Simulation summary

Pb2ZrSnO6 in P4mm
functional: DFT (PBEsol)
mean electron mass: 0.37 m_e

Pb3Si3N8 in Pm
functional: DFT (PBE)
calculated smallest direct gap: 0.220 eV

In2SbBi in P-4m2
functional: DFT-LDA
volume: 35.0 Å³/atom

Hf2As2S in P-3m1
functional: DFT (PBEsol)
volume: 21.3 Å³/atom